Computed values

[PBEsol on r²SCAN+rVV10 geometries] freestanding ZrO2 membrane with (-111) faces and 6 cation layers, derived from the monoclinic P21/c polymorph, with 2 H2O taken up on each face, doped with 1 Ti for Zr per 44 Å² cell, dopants in the second cation layer (remark: not checked against measurements; sensitive to the arrangement of H): change in vacuum-level offset upon doping (face nearer the dopants minus far face) = 0.19 eV
[r²SCAN on r²SCAN+rVV10 geometries] Pca2_1 Hf0.5Zr0.5O2 (001) slab in vacuum (6 cation layers), c polar axis, Hf and Zr ordered in alternate planes, 1×2 lateral cell, 2 pairs of OH⁻ (positive face) and H⁺ (negative face), 1 Ba at Hf sites plus 1 O vacancy per 53 Å² cell, dopants in the innermost layers (remark: not checked against measurements; includes a rearrangement of a face; sensitive to the arrangement of H; its sign can depend on which middle layer the dopants took): change in vacuum-level offset upon doping (positive-polarization face minus negative-polarization face) = -0.41 eV
[r²SCAN+rVV10] Pca2_1 ZrO2 (001) slab in vacuum (6 cation layers), polar axis [001], 1×2 slab with 2 OH⁻ added to the positively poled face and 2 H⁺ to the negatively poled face, 2 Zr replaced by Sm and 1 O removed per 53 Å² cell, Sm in the outermost cation layer of the positively poled face (remark: not checked against measurements; includes a lasting rearrangement of the host; sensitive to the arrangement of H): change in vacuum-level offset upon doping (positive-polarization face minus negative-polarization face) = -0.21 eV
[PBEsol on r²SCAN+rVV10 geometries] Pca2_1 HfO2 (001) slab in vacuum (6 cation layers), c-axis polarization, (1×2) surface cell, passivated with 2 OH⁻ at the positive polar face and 2 H⁺ at the negative polar face, 1 Al on Hf sites plus 1 F on O sites in a 52 Å² cell, dopants mid-film (remark: not checked against measurements; includes a rearrangement of a face; sensitive to the arrangement of H; its sign can depend on which middle layer the dopants took): change in vacuum-level offset upon doping (positive-polarization face minus negative-polarization face) = -1.57 eV